DFT results

monoclinic CaYCuS3 (calcium yttrium copper sulfide) (P2_1/m) was studied in HSE06 hybrid DFT, where its calculated electronic band gap equals 1.6 eV.
Within HSE06 hybrid DFT, monoclinic Li3Pb2NpS6 (lithium lead neptunium sulfide) (C2/m) is found to have a calculated electronic band gap of 1.2 eV.
Within HSE06 hybrid DFT, orthorhombic BaSr4S5 (barium strontium sulfide) (Immm) is found to have a calculated electronic band gap of 3.3 eV.
Within HSE06 hybrid DFT, orthorhombic Tm2Te5 (thulium telluride) (Cmcm) (remark: 4f levels left out) is found to have a calculated electronic band gap of 0.0 eV.